Computed values

Zn4Te3Se (P-43m)
functional: Stillinger-Weber (force field)
transverse speed of sound in a polycrystal: 2.148 km/s
elastic Debye temperature: 239.1 K